PBEsol run on ordered Mg0.4Cd0.6Te (I-4m2), [100] axis strained by +2.4%, remaining dimensions unchanged finished: minimum optical phonon frequency ω_min at the Γ point (imaginary modes negative) = 28.92 cm-1